DFT results

[hybrid DFT (HSE06)] (101) Rh2V3 surface (space group No. 139), thickness t = 8.6 Å: work function = 4.30 eV